[r2SCAN meta-GGA] SnSi7C8 in #216: electron effective mass = 0.35 m_0
[r2SCAN+D3(BJ)] Sc2Se3 in #166: electron effective mass = 0.63 m_0
[mBEEF] SnHfO3 in #160: electron effective mass = 0.43 m_0
[mTASK] CrFeF6 in R-3 (remark: not the ground state; doubtful): electron effective mass = 5.78 m_0
[DFT (PBEsol)] RbLiS in P4/nmm: electron effective mass = 0.31 m_0
[GLLB-SC] Pb2CdS2Se in #164: electron effective mass = 0.28 m_0
[HSE06+D3(BJ)] Sr2H4SeS3 in #8 (remark: doubtful): electron effective mass = 0.57 m_0
[DFT (PBEsol)] GaAl2N2Sb in #4: electron effective mass = 0.25 m_0
[r2SCAN meta-GGA] RbKZnO2 in #107: electron effective mass = 0.60 m_0
[MN15-L] Ba2SH2 in #164: electron effective mass = 0.78 m_0
[r2SCAN meta-GGA] Bi3Sb3WO12 in #146 (remark: doubtful): electron effective mass = 1.11 m_0
[r2SCAN meta-GGA] Ga2Al2PSb3 in #25: electron effective mass = 0.15 m_0
[DFT (PBEsol)] Fr2Na3Br4Cl in #12: electron effective mass = 0.32 m_0
[r2SCAN meta-GGA] Cs3KAu2AsP in #6: electron effective mass = 0.43 m_0
[DFT-LDA] NaK2F3 in I4/mmm: electron effective mass = 0.53 m_0
[DFT (PBEsol)] Sr2ThS4 in #65: electron effective mass = 0.66 m_0